## cubic dysprosium oxide, barium atom occupying a dysprosium lattice site, lattice site of multiplicity 8 and Wyckoff letter a, bonded to 6 O, bond lengths averaging 2.28 Å
r²SCAN results
unpaired electrons outside 4f shells (charge +1): 0.0
unpaired electrons outside 4f shells (charge 0): 1
unpaired electrons outside 4f shells (charge -1): 0.0